Compound	Space group	System	Method	Ionization potential (IP) [eV]
BaSr3O4	Pm-3m	(100) surface, ending in BaSrO2 over Sr2O2, from the bulk band edges	DFT-r2SCAN	2.78